First-principles data

* indium aluminum oxide InAlO$_3$ (Pnma): r2SCAN shifted to the HSE06 gap a-axis refractive index at 589 nm 1.96, RI at 589 nm (along b) 1.95, real part of the refractive index for E ∥ c at 589 nm 1.97